First-principles data

[r2SCAN+rVV10//rev-vdW-DF2] the reaction Ti(N(CH3)2)2Cl2* → Ti(N(CH3)2)Cl2* + N(CH3)2* on Al-terminated Al3Ti(110) precovered with 8.6 Cl per nm², 1.4 nm² cell (remark: the same calculation in rev-vdW-DF2 missed its lab check on clean surfaces' barriers; the surface itself rearranges; may include the slab's own magnetism; the program warned about an electronic state; may include a further rebuilding of the surface; the layer is metastable; only an estimate, as no saddle converged): activation energy from the adsorbed reactant = 3.32 eV, transition-state energy relative to the gas-phase reactant = 2.64 eV
[HSE] α-Al2O3 (R-3c), C on Al's site next to Mg on Al's site, charge +2, spin 1, about C1 symmetry, nucleus: Mg with 6 O at 1.94 to 2.25 Å, part of the defect, 1.97 Å from the atom with the most spin: spin density integrated over the atom's Voronoi cell = -0.002 electrons, l = 0 projected spin population in the atom's PAW sphere = -0.001 electrons, p-orbital spin population in the atom's PAW sphere = -0.001 electrons
[r²SCAN] low-density amorphous InGaZnO4 (5.53 g/cm³), O vacancy holding one H (charge 0; as H on metal; the missing O was bonded to 1 Ga and 2 Zn; nearest metals Zn at 1.6 Å, Zn at 1.8 Å, Ga at 2.2 Å, Zn at 3.3 Å and Ga at 3.3 Å) (remark: not checked against measurements; a learned potential made the glass; this form is never the stable one in HSE06): standard deviation of the complete electron paramagnetic resonance line shape from hyperfine coupling to indium, gallium and hydrogen nuclei = 129.3 mT, root-mean-square width of the entire electron spin resonance spectrum arising from indium, gallium and hydrogen hyperfine interactions (neglecting the nucleus that broadens it most) = 7.2 mT, spin-density participation ratio normalised to a cell of about 170 atoms = 0.026
[HSE06 on r2SCAN geometries] a-Ga-Zn-O (cation ratio Ga:Zn = 1:1), Zn atom (bonded to 4 O; 2.40 Å from the defect) at interstitial H (charge -1; as a hydroxyl; nearest metals Zn at 2.4 Å, Ga at 2.5 Å, Ga at 2.6 Å, Zn at 2.6 Å and Ga at 2.9 Å) (remark: such values missed their lab check; a learned potential made the glass; metals trap two of the electrons; the sign means little, as η is near 1): C_Q(⁶⁷Zn) = 16.4 MHz